compound  space group  functional  average interband dielectric loss factor ε″ over the 800–2500 nm band
Ni3Rh2  R-3m  r²SCAN  61